Computed values

LDA (VWN) predicts that Nb6BiSb [Pm-3] has a density of states within about 0.4 eV of the Fermi level of 0.717 states/eV per atom.
r²SCAN gives neutral Sn_Ge (next to 1 Si and 3 Sn) in Sn2GeSi [P3m1] (32-site supercell, all Δμ = 0 relative to the elemental phases) a defect formation energy of 0.29 eV.
HSE06 predicts that the AlBN2(11-20) surface [P3m1] (film thickness 8.6 Å) has an electron affinity of 2.11 eV.
WC predicts that Pd_Li in LiVO2 [P4/mmm] (1 of 8 replaced) (remark: doubtful: it includes the strain energy of another functional's geometry) has a substitution energy of 6.52 eV.
MACE-MPA-0 (machine-learned potential) predicts that GeSi2O6 [C2/c] has a volume of 11.3 Å³/atom.
LDA predicts that magnesium metasilicate [C2/m] (remark: doubtful: it includes the strain energy of another functional's geometry) has an energy of formation of -3.01 eV/atom. As measured, MgSiO3 (α1) has a formation enthalpy of -1548.9 kJ/mol (298 K).
PBEsol+SOC gives the IrPtGe2(100) surface [Pmn21] (film thickness 5.5 Å) a calculated band gap of 0.00 eV.
PBEsol gives Y_Ca in anhydrite (calcium sulfate) (Y doping level: 16.7%) (remark: doubtful: the moment doesn't fit the electron count, so bands are partly filled on this k-mesh) a net spin moment of the cell of 0.839 μB and a largest spin moment on one atom of 0.529 μB.